Simulation summary

[r²SCAN+rVV10 with HSE06 band edges + a hydrogenic model with r²SCAN's band mass] zinc-blende CdTe (F-43m), I on Te's site (remark: spin-orbit coupling matters here, and is left out; this method missed its lab check): (+1/0) donor level above the valence band = 1.56 eV, (+1/0) donor level below the conduction band = 0.01 eV [experiment: CdTe (F-43m): defect level below the conduction band 14 meV, or 0.014 eV (for I, donor, Te site, photoluminescence), defect level below the conduction band 14.8 meV, or 0.0148 eV (for I, donor, Te site, Hall effect)]
[G0W0@r²SCAN + r²SCAN relaxation energies] Si2CN4 (Aea2, no. 41), Ir_Si (remark: spin-orbit coupling matters here, and is left out; less sure for a partly filled d or f shell; an unsure finite-size correction; the carriers may be the host's own; a charge may not be stable; the host's gap may be too narrow; not converged with the cell's size; not checked against measurements): (-2/-3) triple acceptor level above the valence band = 5.44 eV
[r²SCAN+rVV10] adsorbed In atom (In_ad) on free-standing monolayer 1T-SnSe2 (remark: such values missed their lab check): (+2/+1) double donor level above the valence band = -0.76 eV, (+2/+1) double donor level below the conduction band = 1.87 eV, absolute (+2/+1) transition level (vacuum level = 0) = -7.10 eV
[HSE06] Zn_S defect in a free-standing 2H-WS2 monolayer (remark: such values missed their lab check): (+1/0) donor level above the valence band = 0.44 eV, (+1/0) donor level below the conduction band = 1.92 eV, absolute (+1/0) transition level (vacuum level = 0) = -5.68 eV, (0/-1) acceptor level above the valence band = 1.81 eV, (0/-1) acceptor level below the conduction band = 0.55 eV, absolute (0/-1) transition level (vacuum level = 0) = -4.30 eV
[HSE06] Bi_Mo defect in a free-standing 2H-MoTe2 monolayer (remark: such values missed their lab check): (+1/0) donor level above the valence band = 0.22 eV, (+1/0) donor level below the conduction band = 1.35 eV, absolute (+1/0) transition level (vacuum level = 0) = -5.00 eV, (0/-1) acceptor level above the valence band = 0.81 eV, (0/-1) acceptor level below the conduction band = 0.76 eV, absolute (0/-1) transition level (vacuum level = 0) = -4.41 eV
[DD-RSH-CAM] ordered In0.25Al0.75As (P-43m, no. 215), Ir_Al, chemically ordered alloy (remark: spin-orbit coupling matters here, and is left out; less sure for a partly filled d or f shell; a charge may not be stable): (+2/+1) double donor level above the valence band = 0.16 eV, (+2/+1) double donor level below the conduction band = 2.10 eV
[HSE06] diamond cubic Si (Fd-3m, no. 227), Ir_Si, spin state with total moment 0 μB for defect charge +1 and 1 μB for defect charge 0: (+1/0) donor level above the valence band = 0.60 eV, (+1/0) donor level below the conduction band = 0.54 eV [experiment: Si (Fd-3m): defect level below the conduction band 0.62 eV (for Ir, donor, substitutional, DLTS)]
[dielectric-dependent range-separated hybrid r²SCAN] substrate-free 1L-GaS with one adsorbed Pd atom (remark: such values missed their lab check): (+1/0) donor level above the valence band = 1.10 eV, (+1/0) donor level below the conduction band = 3.19 eV, absolute (+1/0) transition level (vacuum level = 0) = -6.24 eV
[r2SCAN] monoclinic HfO2 (P2_1/c, no. 14), Ti_Hf–V_O complex, O sublattice position coordinated by 4 Hf atoms, mean separation 2.20 Å, total spin magnetization 1 μB (charge state -1), 2 μB (charge state -2) (remark: this method missed its lab check): (-1/-2) double acceptor level above the valence band = 4.33 eV, (-1/-2) double acceptor level below the conduction band = 0.26 eV
[HSE06] quartz (SiO2) (P3_221, no. 154), P_Si–H_i complex, spin state with total moment 0 μB for defect charge 0 and 1 μB for defect charge -1 (remark: one charge is never the lowest (negative U)): (0/-1) acceptor level above the valence band = 7.36 eV, (0/-1) acceptor level below the conduction band = 0.46 eV
[HSE06] 2H-AlN, Ca_Al–Zr_Al complex, most favourable atomic arrangement for each defect charge (remark: its two charges lie on unlike sites or axes; not checked against measurements): (+1/0) donor level above the valence band = 0.62 eV, shift per unit pressure of the (+1/0) defect level measured from the valence band edge, ET − EV = 3 meV/GPa, pressure coefficient of EC − ε(+1/0) = 41 meV/GPa
[HSE06] rhombohedral MoS2, Si_Mo: (0/-1) acceptor level above the valence band = 0.19 eV
[HSE06 on r²SCAN geometries] an extra Rh atom in amorphous Si4O5N2, mean over cells' lowest sites (remark: not checked against measurements; a learned potential made the glass): (+1/0) donor level above the valence band = 1.99 eV, (0/-1) acceptor level above the valence band = 3.48 eV
[DD-RSH-CAM] ZrSiO4 (I41/amd), interstitial Mn (remark: a lower state may be missing; less sure for a partly filled d or f shell; this method missed its lab check): (+4/+3) transition level above the valence band = 1.04 eV, (+4/+3) transition level below the conduction band = 6.96 eV, (+3/+2) triple donor level above the valence band = 2.43 eV, (+3/+2) triple donor level below the conduction band = 5.56 eV, (+2/+1) double donor level above the valence band = 5.70 eV, (+2/+1) double donor level below the conduction band = 2.29 eV
[r2SCAN] α-Al2O3 (R-3c), Re on Al's site, net spin 2 μB at charge 0 and 1 μB at charge -1 (remark: this method missed its lab check): (0/-1) acceptor level above the valence band = 5.29 eV, (0/-1) acceptor level below the conduction band = 1.86 eV
[r2SCAN] rutile TiO2 (P42/mnm), Co on Ti's site, net spin 1 μB at charge 0 and 2 μB at charge -1, in a metastable form at charge -1 (remark: the same atoms are lower as another defect; a lower electronic state was found; depends on the cell's size; this method missed its lab check): (0/-1) acceptor level above the valence band = 0.68 eV, (0/-1) acceptor level below the conduction band = 1.54 eV
[r²SCAN+rVV10] As_W defect in a free-standing 2H-WSe2 monolayer (remark: such values missed their lab check): (-1/-2) double acceptor level above the valence band = 2.10 eV, (-1/-2) double acceptor level below the conduction band = -0.40 eV, absolute (-1/-2) transition level (vacuum level = 0) = -3.24 eV
[HSE06] bixbyite In2O3 (Ia-3), Te on O's site, net spin 1 μB at charge +3 and 0 μB at charge +2, in a metastable form at charge +2 (remark: it has rearranged away from the named sites; one charge is never the lowest (negative U)): (+3/+2) triple donor level above the valence band = 1.70 eV, (+3/+2) triple donor level below the conduction band = 0.91 eV
[r²SCAN with HSE06 band edges] FeSi-type RuSi, Ag_i (remark: an unsure finite-size correction; a lower state may be missing; the guest may have taken a host atom's site; spin-orbit coupling matters here, and is left out; less sure for a partly filled d or f shell; this method missed its lab check): (+1/-1) transition level above the valence band = 0.58 eV, (+1/-1) transition level below the conduction band = 0.16 eV
[HISS] cubic Y2O3 (Ia-3), Sb on Y's site, on the Y site with 6 O neighbours at a mean 2.28 Å, net spin 1 μB at charge +1 and 0 μB at charge 0 (remark: one charge is never the lowest (negative U); this method missed its lab check): (+1/0) donor level above the valence band = 3.19 eV, (+1/0) donor level below the conduction band = 3.23 eV
[HSE06] adsorbed Pt atom (Pt_ad) on free-standing monolayer 1T-PtS2 (remark: such values missed their lab check): (+1/0) donor level above the valence band = 0.51 eV, (+1/0) donor level below the conduction band = 2.18 eV, absolute (+1/0) transition level (vacuum level = 0) = -6.51 eV, (0/-1) acceptor level above the valence band = 2.50 eV, (0/-1) acceptor level below the conduction band = 0.19 eV, absolute (0/-1) transition level (vacuum level = 0) = -4.52 eV
[r²SCAN+rVV10] Si-site In in free-standing WSi2N4 single layer (remark: an unsure charge correction; such values missed their lab check): (-1/-2) double acceptor level above the valence band = 2.36 eV, (-1/-2) double acceptor level below the conduction band = -0.12 eV, absolute (-1/-2) transition level (vacuum level = 0) = -2.86 eV
[r²SCAN with HSE06 band edges + a polaron self-interaction correction] MgZn7Se8 (F-43m), Na on Zn's site, an ordered alloy, on the 24g site with 4 Se neighbours at a mean 2.46 Å (remark: the host's gap may be too narrow; this method missed its lab check): (0/-1) acceptor level above the valence band = 0.39 eV, (0/-1) acceptor level below the conduction band = 2.10 eV
[r2SCAN] BN (F-43m), S on N's site next to Si on B's site, in its lowest form at each charge (remark: the pair may not be bound; not checked against measurements): (+1/0) donor level above the valence band = 4.15 eV, shift per unit pressure of the (+1/0) defect level measured from the valence band edge, ET − EV = 13 meV/GPa, pressure coefficient of EC − ε(+1/0) = -10 meV/GPa
[r²SCAN+rVV10 with HSE06 band edges] stibnite Sb2S3 (Pnma), C on Sb's site, on the 4c site with 5 S neighbours at a mean 2.70 Å (remark: this method missed its lab check): (+1/0) donor level above the valence band = 1.29 eV, (+1/0) donor level below the conduction band = 0.54 eV, (0/-1) acceptor level above the valence band = 1.56 eV, (0/-1) acceptor level below the conduction band = 0.27 eV
[DD-PBE0 on r²SCAN geometries] an extra Sn atom in hydrogenated amorphous carbon (a-C:H) with 36% H, mean over cells' lowest sites (remark: not checked against measurements; the glass is a bond-switching model; charge or spin leaves the guest in some cells; inside a band): (+2/+1) double donor level above the valence band = -0.45 eV
[r²SCAN with HSE06 band edges] tetragonal GeO2, Au_i (remark: a lower state may be missing; spin-orbit coupling matters here, and is left out; less sure for a partly filled d or f shell; the host's gap may be too narrow): (+2/+1) double donor level above the valence band = 1.96 eV, (+2/+1) double donor level below the conduction band = 1.80 eV
[r2SCAN] wurtzite GaN, F_N–Mn_Ga complex, most favourable atomic arrangement for each defect charge (remark: not checked against measurements): (+2/+1) double donor level above the valence band = 0.54 eV, shift per unit pressure of the (+2/+1) defect level measured from the valence band edge, ET − EV = 5 meV/GPa, pressure coefficient of EC − ε(+2/+1) = 31 meV/GPa
[DD-r²SCAN] cubic diamond (C), Na_C, spin state with total moment 1 μB for defect charge -2 and 0 μB for defect charge -3 (remark: an unsure charge correction): (-2/-3) triple acceptor level above the valence band = 5.00 eV, (-2/-3) triple acceptor level below the conduction band = 0.59 eV
[r2SCAN] rutile SnO2, Sc_Sn, spin state with total moment 1 μB for defect charge 0 and 0 μB for defect charge -1 (remark: depends on the cell's size; this method missed its lab check): (0/-1) acceptor level above the valence band = 0.11 eV, (0/-1) acceptor level below the conduction band = 1.67 eV
[HSE06] PbZrO3 (Pbam, no. 55), K_Pb, Wyckoff letter h, multiplicity 4, 8-fold coordinated by O, mean bond length 2.73 Å (remark: the host's gap is unsure; not checked against measurements): (+3/-1) transition level above the valence band = 0.49 eV, (+3/-1) transition level below the conduction band = 3.44 eV
[DD-RSH-CAM] Al7BN8 (Cm, no. 8), Fe_Al, ordered alloy, Wyckoff position 4b, coordinated by 4 N at an average distance of 1.90 Å (remark: less sure for a partly filled d or f shell; a charge may not be stable; this method missed its lab check): (+3/+2) triple donor level above the valence band = 0.29 eV, (+3/+2) triple donor level below the conduction band = 5.60 eV